Calculated properties

AuIn2 (C1) (In richness: 0.2)
functional: our DFT code (PBE, five facets)
{100} area fraction: 0.000 %
work function spread: 127 meV
average surface stress: 0.820 N/m

TaMo (B2) (Mo richness: 0.5)
functional: Quantum ESPRESSO (PBE, unrelaxed)
{100} area fraction: 7.49 %
average WF: 4.59 eV

CuZn (B2) at Zn richness 0.7
functional: our DFT code (PBE, five facets)
{100} area fraction: 9.60 %
dominant facet fraction: 54.2 %
work function spread: 145 meV
average surface stress: 1.14 N/m

ZrN (B1) at N richness 0.6
functional: our DFT code (PBE, five facets)
{100} area fraction: 90.2 %
average WF: 2.72 eV
work function spread: 1220 meV
average surface stress: 2.69 N/m

ZrC (B1) (C richness: 0.5)
functional: VASP (PBEsol)
{100} area fraction: 86.5 %
average WF: 4.18 eV
work function spread: 124 meV
average surface stress: 2.61 N/m

TiRu (B2) at Ru richness 0.73
functional: PBE surface energies in the Wulff construction
{100} area fraction: 0.373 %
dominant facet fraction: 45.5 %

YIn (B2) at In richness 0.2
functional: our DFT code (PBE, five facets)
{100} area fraction: 5.78 %
average WF: 3.64 eV
average surface stress: 0.950 N/m

TiW (B2) (W richness: 0.3)
functional: VASP (PBEsol)
{100} area fraction: 84.1 %
average WF: 3.52 eV
average surface stress: 0.752 N/m

TiRe (B2) (Re richness: 0.2)
functional: our DFT code (PBE, five facets)
{100} area fraction: 91.8 %
average WF: 3.38 eV
average surface stress: 0.477 N/m

L1_2-type compound Al3Zr at a richness in zirconium of 0.8
functional: our DFT code (PBE, five facets)
{100} area fraction: 6.93 %
dominant facet fraction: 93.1 %
average WF: 4.36 eV
average surface stress: 2.56 N/m

YAg (B2) (Ag richness: 0.2)
functional: our DFT code (PBE, five facets)
{100} area fraction: 12.2 %
average WF: 3.23 eV
average surface stress: 0.757 N/m

AuCu (B2) (Cu richness: 0)
functional: PBE surface energies in the Wulff construction
{100} area fraction: 2.36 %
dominant facet fraction: 45.6 %